Pt$_{5}$NiGeSi$_{2}$(100) (#119), 7.8 Å thin film; HISS; calculated bandgap energy: 0.00 eV
AsSeCl (#186), atomically thin sheet, layer count 3; LDA (remark: doubtful: so small a gap may close between the k-points); calculated bandgap energy: 0.02 eV
Sc3S2 (R-3c), (0001) surface, 8.8 Å film; mBEEF; calculated bandgap energy: 0.00 eV
CoNi$_{2}$Cu (#123); r2SCAN; calculated bandgap energy: 0.00 eV
Mg$_{3}$NiO$_{4}$ (#65); PBEsol+DMFT; calculated bandgap energy: 5.88 eV
YSc$_{2}$In$_{2}$N$_{5}$(110) (#139), 4.6 Å thin film; r2SCAN; calculated bandgap energy: 0.38 eV
InSb$_{2}$Te$_{4}$ (#166); MS-PBEl; calculated bandgap energy: 0.00 eV
Pd$_{2}$ZrSi$_{2}$ (#139); HSE06; calculated bandgap energy: 0.00 eV
ScPd$_{7}$As$_{2}$ (#139); HISS; calculated bandgap energy: 0.00 eV
TaMo$_{7}$(10$\bar{1}$0) (#166), 6.4 Å thin film; HSE06; calculated bandgap energy: 0.00 eV
TiVC$_{2}$(11$\bar{2}$0) (#194), 7.4 Å thin film; HSE06; calculated bandgap energy: 0.00 eV
lithium metatitanate (#15); HSE06; calculated bandgap energy: 4.08 eV